Calculated properties

Formula	Symmetry	System	experiment	Functional	Remark	Result
Cd3Se2Te	P3m1	-	-	r2SCAN+SOC	-	enthalpy of formation -0.7 eV atom⁻¹
CaGeI4	C2/m	-	-	rVV10	-	computed band gap 2.3 eV
LaNi	Cmcm	-	-	HISS+SOC	-	average DOS within approximately ±0.2 eV of the Fermi level 0.651 states/eV per atom; avg. Fermi velocity v_F 4.631 10⁵ m/s
Mg2Zn3Se4Te	R3m	-	-	r2SCAN	doubtful	c-axis lattice thermal conductivity at 300 K 5.030 W m⁻¹ K⁻¹
SrNiAgGa	R3m	-	-	HSE06	-	computed band gap 0.0 eV
WMoSiGe3	Cm	-1% uniaxial strain along [100]	-	BEEF-vdW	-	average DOS within approximately ±0.2 eV of the Fermi level 0.168 states/eV per atom
AgMgZn4	P-6	-	-	RPA@r2SCAN	-	enthalpy of formation -0.1 eV atom⁻¹
MnSe2	P6_3/mmc	-	MnSe2 (Pa-3): formation enthalpy -180.5 kJ/mol (single crystal, 298.15 K, recalculated from 630-760 K with estimated heat capacity, emf)	PET-OMat-S (machine-learned potential)	not the ground state; doubtful: it includes the strain energy of another functional's geometry	enthalpy of formation -0.4 eV atom⁻¹